DFT results

r2SCAN run on Li2LuBO4 (I-42m) finished: total magnetic moment per atom = 0.0 Bohr magnetons per atom
r2SCAN+U run on hexagonal CsCr2F5 (P-62m) finished: total magnetic moment per atom = 0.0 Bohr magnetons per atom